DFT results

* Na$_2$Zr$_7$N$_{10}$ (C2/m, No. 12): r²SCAN computed E$_g$ 0.67 eV
* alpha-Mg$_2$V$_2$O$_7$ (P2$_1$/c, No. 14): r²SCAN compression modulus 102 GPa
* Ru3AlGe2 (Cmmm): r²SCAN magnetic moment per atom 0.00 μB/atom
* Ca$_{10}$(CO$_3$)(PO$_4$)$_6$ (P1, No. 1): r²SCAN magnetic moment per atom 0.00 μB/atom